Simulation summary

Q: What does r2SCAN give for N on Si's site with added H near the interface of pseudomorphic Si0.75Ge0.25 on Si(001) (7.2 Å into the Si from interface 1) (remark: one site in one model; not checked against measurements)?
A: The binding energy (positive if bound) relative to interstitial H 6.8 Å into the Si (Fermi level at the VBM of Si0.75Ge0.25) is 1.90 eV, the binding energy (positive if bound) relative to interstitial H 6.8 Å into the Si (Fermi level at mid-gap of Si0.75Ge0.25) is 2.19 eV and the binding energy (positive if bound) relative to interstitial H 6.8 Å into the Si (Fermi level at the CBM of Si0.75Ge0.25) is 1.78 eV.